DFT results

* Rb₂NiO₂ [I4/mmm]: PBE second-order elastic constant C44 8.94 GPa, largest atomic spin magnetic moment 1.180 μ_B, VRH Poisson's ratio 0.291, longitudinal acoustic velocity (polycrystalline average) 3.278 km s⁻¹, transverse elastic wave velocity in the polycrystal 1.781 km s⁻¹, θ_D from elastic constants 205.8 K
* In₅P₃As₂ [I4̄m2]: PET-OMat-S (machine-learned potential) (remark: without LO-TO splitting) maximum zone-center phonon frequency (no LO-TO splitting) 305 1/cm
* Ba₃SrS₆ [Imm2]: PBEsol+D3(BJ) (remark: doubtful: the cell and its end members may not have kept one structure) mixing energy relative to Ba₂S₃ and Sr₂S₃ in the I41md structure 2.630 meV per atom
* LiPt₆Pd [P4/mmm], neutral B interstitial defect (Bᵢ), 32 atoms per supercell, pure elements as reference: PET-OMAD-S (machine-learned potential) energy of formation -0.28 eV
* (100)-oriented rutile VO₂ surface [P4₂/mnm], 11.3 Å thick film: WC work function Φ 5.79 eV; vs experimental value: VO2 (P21/c): work function 4.81 eV
* CdO, (101̄0) slab, approx. thickness 12 Å, Mg instead of the outermost Cd: HSE06@PBE electron affinity 4.68 eV
* Sc₄MgZnO₈ [F4̄3m]: MACE-MPA-0 (machine-learned potential) isotropic shear modulus μ (Hill approximation) 70.23 GPa, aggregate Young's modulus Y (VRH) 182.1 GPa, highest Gamma-point phonon wavenumber of the calculated cell 588.4 1/cm, mixing energy relative to Sc₂ZnO₄ and Sc₂MgO₄ in the Fd3̄m structure 0.452 meV per atom, VRH Poisson's ratio 0.296, longitudinal acoustic velocity (polycrystalline average) 7.938 km s⁻¹
* (101̄0)-oriented Pd₅Ni surface [P3̄m1], 4.8 Å thick film: MEAM (force field) surface energy σ 1.54 J/m²
* ScAg2 [I4/mmm], Hf substituting for Sc, 20% Hf: LDA electronic DOS in a window of about ±0.4 eV centered on the Fermi energy 0.433 states/eV per atom
* SiGe₅N₈ [Pm]: PBEsol mixing energy relative to Si₃N₄ and Ge₃N₄ in the P63/m structure 8.895 meV per atom
* In₂AlGaO₆ [R3]: PBE+D3(BJ) effective mass of electrons 0.22 m0
* PtNi₃Al₄ [P4/mmm]: PBE atomic volume 12.8 Å³/atom
* (001)-oriented MnP-type PdSi surface, 6.0 Å thick film: PBE (remark: doubtful: it includes the strain energy of another functional's geometry) surface energy σ 1.52 J/m²
* (0001)-oriented trigonal Te surface [P3₁21], 6.0 Å thick film: r²SCAN calculated smallest direct gap 0.967 eV; vs experimental value: bulk Te (P3121): band gap 0.32 eV (298 K)
* NbMoSSe₃ [P3m1], neutral Nb-site vacancy (VNb), simulation box of 24 atoms: r2SCAN+rVV10 electronic DOS in a window of about ±0.4 eV centered on the Fermi energy 0.227 states/eV per atom
* orthorhombic SiP, isolated sheet, 1 ML: rev-vdW-DF2 effective mass of electrons 0.26 m0
* Al₂InN₃ [Cmc2₁], neutral In-site vacancy (VIn), simulation box of 48 atoms: PBE net magnetic moment of the simulation cell (spin only) 3 μ_B, largest atomic spin magnetic moment 0.444 μ_B
* WMoSe₂Te₂ [Pmn2₁], isolated sheet, 2 monolayers: PET-OMat-S+D3(BJ) (machine-learned potential) energy of cleavage 0.52 J/m²
* (100)-oriented ZrMoTe₈ surface [P422], 6.6 Å thick film: revPBE work function Φ 4.28 eV
* (100)-oriented SiGe surface [Pmma], 9.8 Å layer with hydrogen surface passivation: HSEsol ionization potential 4.94 eV
* Cd₂Zn₂SiGeS₈ [C2/m], Al replacing Ge (AlGe), 1 of 4 replaced: PBE substitutional energy -1.75 eV
* (110)-oriented Ru₂GeSi surface [P4/mmm], 8.3 Å thick film: PBEsol electronic DOS in a window of about ±0.2 eV centered on the Fermi energy 0.468 states/eV per atom
* (001)-oriented MgC₂ surface [I4/mmm], 14.1 Å thick film: SCAN ionization potential 7.06 eV
* Pb₃ZrTi₂O₉ [Pm], neutral antisite Zr on the Pb sublattice (ZrPb) (4-fold site), 30 atoms per supercell, pure elements as reference: PBE energy of formation -2.34 eV